First-principles data

With r2SCAN shifted to the HSE06 gap with spin–orbit coupling, we obtain for PbYGaCl₆ in P4₂nm, #102 an onset of direct absorption at 1 per μm of 3.45 eV, a computed onset above band gap of 0.08 eV, an onset of direct absorption at 10 per μm of 4.47 eV, a direct absorption at 589 nm of 0.00 per μm and an efficiency of an ideal solar cell 0.5 μm thick by direct absorption of 1.4 %.
Calculations on V₆C₃N in R3, #146 with r2SCAN yield an elastic constant (C15) of 2.6 GPa.